According to HSE06 on r2SCAN+rVV10 geometries, a polar o-phase (Pca21) ZrO2 (001) film with 8 layers of metal ions and vacuum on both sides (bulk polarization along c, both surfaces with 2 H2O adsorbed apiece per 27 Å² cell, surface polarity assigned as cleaved) (remark: not checked against measurements) has a total energy of the corresponding bulk phase relative to the bulk m-phase (P21/c) of 62.7 meV per cation.

According to r2SCAN ΔSCF, the metal atom (of those within 4 Å) whose 1s level changes most at interstitial H (charge +1) in non-crystalline In-Zn oxide of metal composition In:Zn = 1:2 (remark: not checked against measurements; a learned potential made the glass; some sites aren't minima in HSE06; some sites include a lasting rearrangement of the glass) has a Zn 2p XPS BE shift variability between sites where the probed atom is Zn (1 SD, n = 4) of 0.27 eV.

According to binary-encounter-Bethe (BEB) theory on Hartree-Fock orbitals with an ωB97M-V threshold, gaseous Hdmamp (name: 1-dimethylamino-2-methyl-2-propanol) has a maximum total electron ionization cross section σ_max of 19.3 Å².

According to LAK ΔSCF on r2SCAN geometries, an O atom (neighbours Ga at 1.89 Å (which has 6 O), In at 2.11 Å (5 O), In at 2.26 Å (4 O); 2.88 Å from the defect) at an O vacancy (charge 0; the missing O was bonded to 2 In and 1 Ga; nearest metals Ga at 1.7 Å, In at 1.9 Å, In at 2.7 Å, In at 3.5 Å and In at 3.6 Å) in a-InGaZnO4 (remark: not checked against measurements; a learned potential made the glass) has an O 1s core-level binding energy shift relative to the O average in the defect-free film of -1.24 eV.

At the PBE0-D3(BJ)//ωB97X-D3(BJ) level, gaseous GeH3(NH2) (name: aminogermane) (remark: not checked against measurements) shows an IP_vert of 9.62 eV and an adiabatic ionization energy of 8.95 eV.

According to B2GP-PLYP-D3(BJ)//ωB97X-D3(BJ), the gas-phase dissociation SnCl3(OSiMe3) → SnCl2(OSiMe3) + Cl (remark: not checked against measurements) has a bond dissociation energy at 0 K of 3.58 eV.

According to r2SCAN on HSE06 geometries, a nearest-neighbor Fe_Ga–H_i pair in β-Ga2O3 [C2/m] (charge +1, spin 5/2, on the Ga site with 6 O at a mean 2.00 Å, about Cs symmetry, nucleus: O with 2 Ga at 1.84 to 1.96 Å and 1 Fe at 1.92 Å, 1.92 Å from the atom with the most spin, mean of 2 alike) has a ¹⁷O quadrupole coupling constant of 3.75 MHz and a local spin population from Voronoi analysis of 0.181 electrons.

According to ωB97M-V//ωB97X-D3(BJ), the gas-phase dissociation SnMe2F⁻ → SnMe2⁻ + F (remark: not checked against measurements) has a ΔE_diss(0 K) of 5.44 eV.